{"compound": "WTa2", "space_group": "P-3m1", "method": "DFT (LDA)", "cell volume per atom [Å3/atom]": 16.5}
{"compound": "tantalum titanium molybdenum oxide Ta2TiMoO8", "space_group": "Imm2", "method": "DFT-PBE", "cell volume per atom [Å3/atom]": 11.7}